We ran optB88-vdW on BaMgAu<sub>2</sub>Zn (space group C2) (remark: doubtful: it includes the strain energy of another functional's geometry) and found that its E<sub>form</sub> is -0.62 eV/atom. We ran MACE-MPA-0 (machine-learned potential) on MnCo<sub>2</sub>Pt<sub>9</sub> (space group P4/mmm) and found that its Voigt–Reuss–Hill shear modulus is 90.46 GPa, its E<sub>Hill</sub> is 241.3 GPa, its elastic stiffness constant C<sub>11</sub> is 329.5 GPa, its elastic stiffness constant C<sub>12</sub> is 200.8 GPa, its elastic stiffness constant C<sub>13</sub> is 197.9 GPa and its elastic stiffness constant C<sub>33</sub> is 325.4 GPa. We ran r²SCAN on CeAuOS (space group Cmme) (applied [010]–[001] shear of +1.8%) and found that its density of electronic states g(E) within roughly 0.2 eV on either side of the Fermi level is 1.808 states/eV per atom, its spin polarisation in the vicinity of the Fermi level is 87.14 % and its largest on-site spin moment is 0.728 μB. We ran MACE-MPA-0 (machine-learned potential) on PdPt<sub>2</sub>NiGe<sub>2</sub> (space group P3m1) and found that its incompressibility is 144 GPa. When HoTeH (space group P-6m2) is calculated with BEEF-vdW (remark: not the ground state), the theoretical band gap is 0.00 eV. We ran LDA on Sr<sub>2</sub>CdO<sub>2</sub>I<sub>2</sub> (space group C2/m) and found that its E<sub>form</sub> is -2.35 eV/atom. We ran r²SCAN on Na2Bi2O2SSe (space group Cm) and found that its CBM effective mass is 0.30 m0. When Sr2TaNbN2O4 (space group P4cc) (at 7.5 GPa) is calculated with PBEsol, the m<sub>h</sub>* (harmonic average over directions) is 0.484 m0. We ran PBEsol+DMFT on Gd2Fe2O3Se2 (space group I4/mmm) and found that its largest local d moment surviving at long times in the paramagnet is 3.735 μB and its largest unscreened (instantaneous) d-shell local moment is 3.774 μB. When NiAgCu<sub>2</sub>Al<sub>6</sub> (space group P3m1) is calculated with EAM (force field), the softest optical mode frequency at q = 0 (negative if unstable) is 35.70 1/cm. When Sr<sub>2</sub>ScBiSn<sub>2</sub>O<sub>9</sub> (space group Cmmm) is calculated with MACE-MPA-0 (machine-learned potential), the cell volume per atom is 13.8 Å3/atom. When La2Pd3Au4 (space group Fmmm) (-3% biaxial strain in the (100) plane, other dimensions held) is calculated with SOGGA, the density of electronic states g(E) within roughly 0.2 eV on either side of the Fermi level is 0.392 states/eV per atom. We ran r²SCAN on ScRhGaAl<sub>4</sub> (space group P4/mmm) and found that its incompressibility is 108 GPa. We ran r²SCAN on Mo<sub>6</sub>Ni<sub>7</sub> (space group R-3m) (under uniaxial strain of +1% in the [1-100] direction) and found that its length of lattice vector a is 4.748 Å, its c lattice constant is 25.52 Å, its mass per unit volume is 9.939 g cm⁻³, its nearest-neighbor distance averaged over all atoms is 2.454 Å, its shortest bond length from Mo to its first coordination sphere is 2.411 Å and its maximum first-shell Mo–neighbour separation r<sub>max</sub> is 3.019 Å. When Ge<sub>6</sub>SiC (space group P3m1) ((0001) biaxial strain, ε = -2.4%) is calculated with LDA, the density of electronic states g(E) within roughly 0.2 eV on either side of the Fermi level is 0.091 states/eV per atom. We ran PET-MAD-S 1.6 (machine-learned potential) on TiIr<sub>2</sub> (space group Pnma) and found that its Voigt–Reuss–Hill shear modulus is 130.0 GPa, its E<sub>Hill</sub> is 331.3 GPa, its total energy with respect to the Cmmm structure is 38.99 meV/atom, its VRH Poisson's ratio is 0.274, its polycrystalline longitudinal sound velocity is 5.043 km s⁻¹ and its aggregate shear-wave velocity V<sub>S</sub> is 2.813 km s⁻¹. We ran PBEsol on SrRuO3 (space group P63/mmc) and found that its theoretical band gap is 0.00 eV. When SrRuO3 (phase not stated) is measured, the band gap is 0 eV (metallic, no gap). When ordered Zn<sub>0.25</sub>Mg<sub>0.75</sub>S (space group P-43m) is calculated with HSE06, the E<sub>form</sub> is -1.26 eV/atom. We ran r²SCAN on Ca<sub>2</sub>AlGaN<sub>2</sub> (space group I-4m2) and found that its cell volume per atom is 16.0 Å3/atom. We ran LDA on MoW<sub>2</sub>S<sub>8</sub> (space group P-3m1) and found that its density of electronic states g(E) within roughly 0.4 eV on either side of the Fermi level is 0.491 states/eV per atom. When Pb<sub>3</sub>MgSe<sub>4</sub> (space group I4/mmm) is calculated with vdW-DF-cx (remark: doubtful: it includes the strain energy of another functional's geometry), the E<sub>form</sub> is -0.76 eV/atom. We ran r²SCAN on Ba<sub>2</sub>SrCaTe<sub>4</sub> (space group P2/m) and found that its m<sub>h</sub>* (harmonic average over directions) is 0.420 m0, its Voigt–Reuss–Hill shear modulus is 20.32 GPa, its E<sub>Hill</sub> is 50.76 GPa, its VRH Poisson's ratio is 0.249 and its polycrystalline longitudinal sound velocity is 3.559 km s⁻¹. When Ta<sub>2</sub>Re<sub>4</sub>Mo (space group C2/m) is calculated with optB86b-vdW, the density of electronic states g(E) within roughly 0.2 eV on either side of the Fermi level is 0.733 states/eV per atom. We ran rMS-RPBEl on Ru<sub>3</sub>IrGa<sub>4</sub> (space group R-3m) and found that its density of electronic states g(E) within roughly 0.2 eV on either side of the Fermi level is 0.676 states/eV per atom. When HfV<sub>2</sub>N (space group Cmc2<sub>1</sub>) is calculated with PBEsol, the cell volume per atom is 13.0 Å3/atom. We ran PBEsol on AgCuIn<sub>2</sub> (space group P-6m2) (remark: doubtful) and found that its Fermi velocity averaged over the Fermi surface is 9.781 10⁵ m/s. When Al<sub>6</sub>BAs<sub>7</sub> (space group R3m) is calculated with r²SCAN, the CBM effective mass is 0.12 m0. When Mn2Fe3Al4 (space group P-3m1) (at 12 GPa) is calculated with HSE06, the magnetization M is 1.64 μ_B/atom. We ran HSE06 on Hf2Cu2SnSiAs2 (space group P-4m2) and found that its cell volume per atom is 17.0 Å3/atom. When Co<sub>2</sub>Pd<sub>2</sub>Ni<sub>3</sub> (space group R3m) is calculated with PBEsol+DMFT, the largest local d moment surviving at long times in the paramagnet is 1.520 μB, the largest unscreened (instantaneous) d-shell local moment is 1.853 μB and the quasiparticle mass enhancement is 3.226. When SrHgIn<sub>3</sub> (space group I4mm) (lattice fixed to that of SrCuIn<sub>3</sub>) is calculated with r²SCAN, the density of electronic states g(E) within roughly 0.2 eV on either side of the Fermi level is 0.244 states/eV per atom. We ran PET-MAD-S 1.6 (machine-learned potential) on V<sub>5</sub>PtC<sub>2</sub> (space group Immm) (remark: without LO-TO splitting) and found that its ω<sub>max</sub>(Γ) is 654 1/cm.